{"compound": "MoPt", "space_group": "Pmma", "system": "-0.5% uniaxial strain along [001]", "method": "DFT-r2SCAN", "lowest optical phonon at the zone centre (negative if imaginary) [cm⁻¹]": 96.79}
{"compound": "ScCd3AlO6", "space_group": "R3m", "system": "at 16 GPa", "method": "DFT-HSE06", "lattice constant a [Å]": 3.238, "lattice constant c [Å]": 44.02, "density [g/cm³]": 6.295, "mean distance to the nearest neighbour [Å]": 1.997, "shortest distance from Al to its first shell of neighbours [Å]": 1.808, "longest distance from Al to its first shell of neighbours [Å]": 1.870}